First-principles data

RPBE on rescaled r²SCAN geometries run on Rh (space group #225), cleavage fracture along a (111) sheet of H_i defects, H areal density 15.99 nm⁻², i.e. 1 per 2D primitive cell, uncharged cell, interlayer spacing 2.19 Å at the cut finished: E_seg per H atom (bulk → relaxed cleavage surface, negative values weaken cohesion) = -0.69 eV, relative change in relaxed work of separation with respect to the pure crystal = -47.0 %